Calculated properties

Q: What does HSE give for the (001) surface of monoclinic Au-Zn-Al compound Au5Zn2Al2 (C2/m) (20.7 Å slab)?
A: The work function is 4.4 eV.

Q: What does GGA-PBEsol give for the (110) surface of tetragonal Mg-In-Ga compound MgIn2Ga (I-4m2) (6.6 Å slab) (remark: doubtful)?
A: The work function is 4.1 eV.

Task: estimate the r²SCAN result for the (11-20) surface of trigonal Fe-Co-Ni compound Fe3Co2Ni (P3m1) (3.7 Å slab) (remark: not the ground state).
Answer: work function 3.9 eV

Task: estimate the GGA-PBEsol result for the (101) surface of tetragonal Pt-In compound PtIn2 (I4/mcm) (10.6 Å slab).
Answer: work function 4.4 eV